DFT results

Crystal	Case	Functional	Remark	Nuclear quadrupole coupling constant C_Q of ¹⁷O [MHz]
non-crystalline InGaZnO<sub>4</sub> formed by cooling at 270 kelvin per picosecond	O atom (bonded to 1 In and 2 Ga; 3.41 Å from the defect) at an O vacancy holding one H (charge +1; as H on metal; the missing O was bonded to 1 In, 1 Ga and 2 Zn; nearest metals Ga at 1.9 Å, Zn at 2.0 Å, In at 2.1 Å, Zn at 2.6 Å and Ga at 3.5 Å)	HSE06 on r2SCAN geometries	such values missed their lab check; a learned potential made the glass	5.39